First-principles data

bare Cu(111), reaction TiBr4 → TiBr3* + Br* at a full inhibitor layer of butanethiol (bound by BuSH → C4H9S* + ½ H2; 6.1 per nm²), 1.48 nm² cell by r2SCAN+rVV10 (remark: an inhibitor lifts off the surface, over an unknown barrier; includes a rearrangement of the surface; the inhibitors move aside, over an unknown barrier) => Bader charge of the reacting Cu atom at the transition state 0.18 e, Bader charge of the reacting Ti atom at the transition state 1.79 e, Bader charge of the reacting Br atom at the transition state -0.54 e